r²SCAN predicts that Pt5AgSi in P4/mmm has an electronic density of states near the Fermi level (within about 0.4 eV) of 0.681 states/eV per atom.
GGA-PBEsol predicts that a Fe-on-Ru substitution ($\mathrm{Fe_{Ru}}$) in tetragonal Mo$_{2}$RuAl$_{5}$ in #123 (sublattice concentration 1/4) has an electronic density of states near the Fermi level (within about 0.4 eV) of 0.666 states/eV per atom, a spin polarization around the Fermi energy of -1.38 % and a highest spin magnetic moment among all atomic sites of 2.061 μ_B.
WC predicts that rhombohedral PtAuAg$_{2}$ in #166 (remark: doubtful) has an electronic density of states near the Fermi level (within about 0.4 eV) of 0.382 states/eV per atom.
GGA-PBEsol gives cubic PuZn$_{2}$ in #227 an electronic density of states near the Fermi level (within about 0.4 eV) of 1.792 states/eV per atom, a spin polarization around the Fermi energy of 68.59 % and a highest spin magnetic moment among all atomic sites of 5.183 μ_B.
GGA-PBEsol gives MgZrPt2 in Cmcm an electronic density of states near the Fermi level (within about 0.4 eV) of 0.545 states/eV per atom.
r²SCAN gives the neutral Ni vacancy ($\mathrm{V_{Ni}}$) (site 1 of 4) in rhombohedral ScNi$_{8}$Au$_{3}$ in #160 (36 atoms/cell) an electronic density of states near the Fermi level (within about 0.4 eV) of 0.903 states/eV per atom, a spin polarization around the Fermi energy of -46.63 %, a net spin magnetization integrated over the cell of 9.788 μ_B and a highest spin magnetic moment among all atomic sites of 0.595 μ_B.
HSE12s gives the neutral Fe vacancy ($\mathrm{V_{Fe}}$) in cubic ZrFeCo$_{4}$ in #216 (24 atoms/cell) an electronic density of states near the Fermi level (within about 0.4 eV) of 0.294 states/eV per atom, a spin polarization around the Fermi energy of 9.98 %, a net spin magnetization integrated over the cell of 37.88 μ_B and a highest spin magnetic moment among all atomic sites of 3.484 μ_B.
r²SCAN gives the neutral Au vacancy ($\mathrm{V_{Au}}$) (site 1 of 3) in tetragonal Mg$_{4}$Au$_{5}$Al in #123 (40 atoms/cell) (remark: doubtful) an electronic density of states near the Fermi level (within about 0.4 eV) of 0.249 states/eV per atom.
r2SCAN+SOC gives monoclinic CuAu$_{11}$Si$_{2}$ in #8 (distant pair) an electronic density of states near the Fermi level (within about 0.4 eV) of 0.309 states/eV per atom.
HISS gives a Zn-on-Au substitution ($\mathrm{Zn_{Au}}$) in tetragonal Au$_{2}$AgIn$_{2}$Sn in #115 (sublattice concentration 1/8) an electronic density of states near the Fermi level (within about 0.4 eV) of 0.301 states/eV per atom.
r²SCAN predicts that Zn substituting for Al (14-fold site) in Ru2PtAl3 in Cmmm (1 in 12) has an electronic density of states near the Fermi level (within about 0.4 eV) of 0.413 states/eV per atom.
LDA predicts that orthorhombic RhNi$_{3}$Si$_{2}$ in #26 has an electronic density of states near the Fermi level (within about 0.4 eV) of 0.321 states/eV per atom.
GGA-PBEsol gives a Fe-on-Ru substitution ($\mathrm{Fe_{Ru}}$) in orthorhombic WMoRuIr in #47 (sublattice concentration 1/8) an electronic density of states near the Fermi level (within about 0.4 eV) of 0.780 states/eV per atom, a spin polarization around the Fermi energy of -4.46 %, a net spin magnetization integrated over the cell of 1.236 μ_B and a highest spin magnetic moment among all atomic sites of 1.345 μ_B.
OFR2 predicts that vanadium at a substitutional site in face-centered cubic Pd (sublattice concentration 1/27) has an electronic density of states near the Fermi level (within about 0.4 eV) of 1.509 states/eV per atom.
mTASK gives neutral antisite Ga on the In sublattice ($\mathrm{Ga_{In}}$) (next to 4 P) in rhombohedral In$_{3}$GaP$_{2}$Sb$_{2}$ in #160 (32 atoms/cell) an electronic density of states near the Fermi level (within about 0.4 eV) of 0.022 states/eV per atom.
r²SCAN predicts that the neutral Zr vacancy ($\mathrm{V_{Zr}}$) (site 1 of 3) in trigonal Hf$_{3}$Zr$_{3}$C$_{2}$N$_{4}$ in #156 (36 atoms/cell) has an electronic density of states near the Fermi level (within about 0.4 eV) of 0.237 states/eV per atom.
GAM predicts that an As-on-Te substitution ($\mathrm{As_{Te}}$) in tetragonal AgCu$_{2}$SbTe$_{4}$ in #121 (sublattice concentration 1/20) has an electronic density of states near the Fermi level (within about 0.4 eV) of 0.442 states/eV per atom.
HSEsol gives the neutral Ar interstitial ($\mathrm{Ar_{i}}$) in rhombohedral Ti$_{8}$CN$_{4}$ in #166 (26 atoms/cell) an electronic density of states near the Fermi level (within about 0.4 eV) of 0.403 states/eV per atom.
GAM predicts that monoclinic Ba$_{2}$Bi$_{5}$As in #8 has an electronic density of states near the Fermi level (within about 0.4 eV) of 0.333 states/eV per atom.
BEEF-vdW gives orthorhombic Mg$_{8}$AuAl$_{2}$ in #71 an electronic density of states near the Fermi level (within about 0.4 eV) of 0.351 states/eV per atom.
LDA gives monoclinic Sn$_{3}$Ge$_{4}$ in #12 an electronic density of states near the Fermi level (within about 0.4 eV) of 0.073 states/eV per atom.
r²SCAN gives tetragonal ZrTa$_{4}$ in #87 an electronic density of states near the Fermi level (within about 0.4 eV) of 1.289 states/eV per atom.
GGA-PBEsol gives Pd3CoPtNi7 in Pmm2 an electronic density of states near the Fermi level (within about 0.4 eV) of 1.424 states/eV per atom, a spin polarization around the Fermi energy of -61.66 % and a highest spin magnetic moment among all atomic sites of 1.912 μ_B.
GGA-PBEsol gives a Sc-on-Cu substitution ($\mathrm{Sc_{Cu}}$) in trigonal Cu$_{2}$Al$_{3}$ in #164 (sublattice concentration 1/18) an electronic density of states near the Fermi level (within about 0.4 eV) of 0.332 states/eV per atom.
r²SCAN gives an In-on-Si substitution ($\mathrm{In_{Si}}$) in tetragonal La$_{2}$Ni$_{2}$GeSi in #99 (sublattice concentration 1/4) an electronic density of states near the Fermi level (within about 0.4 eV) of 0.736 states/eV per atom.
r²SCAN gives the neutral Nb vacancy ($\mathrm{V_{Nb}}$) (next to 1 Nb and 7 Ta) in cubic Ta$_{7}$Nb$_{9}$ in #221 (32 atoms/cell) an electronic density of states near the Fermi level (within about 0.4 eV) of 1.241 states/eV per atom.
HSEsol gives cubic Zr$_{3}$TiO in #221 an electronic density of states near the Fermi level (within about 0.4 eV) of 0.619 states/eV per atom.
r²SCAN gives Nb substituting for V in Ti2VMo5 in I4/mmm (1 in 4) an electronic density of states near the Fermi level (within about 0.4 eV) of 1.007 states/eV per atom.
LDA gives triclinic MnPtFe$_{10}$ in #1 an electronic density of states near the Fermi level (within about 0.4 eV) of 1.386 states/eV per atom and a highest spin magnetic moment among all atomic sites of 0.000 μ_B.
HSE predicts that an Ag-on-Au substitution ($\mathrm{Ag_{Au}}$) in tetragonal AuCu$_{2}$ in #139 (20% Ag doping) has an electronic density of states near the Fermi level (within about 0.4 eV) of 0.228 states/eV per atom.
r2SCAN+SOC gives a Pb-on-In substitution ($\mathrm{Pb_{In}}$) in hexagonal Ag$_{5}$In in #189 (sublattice concentration 1/6) an electronic density of states near the Fermi level (within about 0.4 eV) of 0.279 states/eV per atom.
r²SCAN gives a neutral Te vacancy (site 2 of 2) in La4AsTe3 in R-3m (32-atom cell) an electronic density of states near the Fermi level (within about 0.4 eV) of 0.592 states/eV per atom.